DFT results

Task: estimate the r2SCAN with HSE06 band edges result for Mg on Cu's site in CuMg2InS4 in I-42m (in the growth that favours it most) (remark: further charges may be stable).
Answer: formation energy in the +1 charge state with the Fermi level at the valence band maximum -1.22 eV and formation energy in the -1 charge state with the Fermi level at the valence band maximum 4.04 eV